DFT results

cyclo[C(CH₂CH₃)(O)CCCHCH]* + O* → cyclo[C(CH₂CH₃)(O)CCCCH]* + OH* on Ru(101̄5) / optB88-vdW//rev-vdW-DF2 (remark: the same calculation in rev-vdW-DF2 missed its lab check) / activation barrier from the separately adsorbed reactants 1.90 eV
reaction Mo(Cp)* + O* → Mo(cyclo[CCHCHCHCH])* + OH* on Mo(110) / optB88-vdW//rev-vdW-DF2 (remark: the same calculation in rev-vdW-DF2 missed its lab check; the barrier may be far too high, as the path may not begin at the reactant's lowest pose) / activation barrier from the separately adsorbed reactants 1.54 eV
the reaction Ir(MeCp)* + O* → Ir* + cyclo[C(CH3)(O)CHCHCHCH]* on Ir(111) / rev-vdW-DF2 (remark: this method missed its lab check; the saddle is only one stage's, and another may be higher; a much lower path may exist; DFT didn't follow the whole path) / activation barrier from the separately adsorbed reactants 1.99 eV
surface step C₂H₂* + O* → CHC* + OH* on the (111) face of rhodium / rev-vdW-DF2 (remark: this method missed its lab check) / activation barrier from the separately adsorbed reactants 1.75 eV